DFT results

HSE06 gives a RhPt2Bi4(001) slab (space group C2/m) (6.1 Å film) (remark: doubtful) a density of states within about 0.2 eV of the Fermi level of 0.532 states/eV per atom.

PBEsol predicts that a MoCo2(001) slab (space group Cmcm) (10.2 Å film) has a computed band gap of 0.00 eV.

r2SCAN gives the (11-20) surface of Sc3HfC2S2 (space group P3m1) (8.5 Å film) a mean distance to the nearest neighbour of 2.281 Å, a distance between the film's outermost nuclei of 7.549 Å and a shortest distance between two atoms of 2.140 Å.

TM predicts that Rh_Co (12-fold site) in CrCo5As (space group P4/mmm) (1 in 20) (remark: doubtful: it includes the strain energy of another functional's geometry) has a substitution energy of 0.08 eV.

HSE06 predicts that Na_Zr in AlB2-type ZrB2 (5.56% Na) has a density of states within about 0.4 eV of the Fermi level of 0.087 states/eV per atom.

PBEsol predicts that Fe5CoPt4 (space group Pmmm) has a longitudinal speed of sound in a polycrystal of 4.907 km/s, a transverse speed of sound in a polycrystal of 2.493 km/s and an elastic Debye temperature of 354.4 K.

r2SCAN gives Y_Ba (site 2 of 2) in 9R-BaRuO3 (space group R-3m) (1 in 6) a lattice constant a of 5.735 Å, a lattice constant c of 21.53 Å and a change in volume per atom of -0.648 %.

HSE06+D3 gives a sheet of HfSnPtSe6 (space group Cm) (1 layer) an ionization energy of 6.19 eV.

r2SCAN predicts that ordered Hf2Al0.25Ga0.75N (space group R-3m) has a volume of 15.4 Å³/atom.

HSE06 gives a V2Sn(110) slab (space group I4/mmm) (6.9 Å film) a density of states within about 0.2 eV of the Fermi level of 0.667 states/eV per atom.

HSE06 gives Sb_i⁰ in In3AsSb2 (space group Cm) (24-atom cell, from the pure elements) (remark: doubtful: it includes the strain energy of another functional's geometry) a formation energy of 1.95 eV.

r²SCAN+rVV10 gives a Mg2Sn2GeO8(100) slab (space group C2/m) (10.0 Å film) an electron affinity of 3.36 eV.

PBEsol predicts that an AgInSn3(100) slab (space group C2/m) (9.2 Å film) has a computed band gap of 0.00 eV.

PET-OMat-S (machine-learned potential) predicts that Se_S (next to 2 Cr, 1 Ga and 1 Ti) in Ti2Cr2GaS8 (space group Imm2) (1 in 16) has a substitution energy of 0.31 eV.

HSE06 predicts that a 2D form of Ga6Se5S (remark: doubtful) has an electron affinity of 3.37 eV.

PBEsol+D3(BJ) predicts that a K2MgGeSe4(100) slab (space group I-42m) (11.9 Å film) (remark: doubtful: it includes the strain energy of another functional's geometry) has a surface energy of 0.46 J/m2.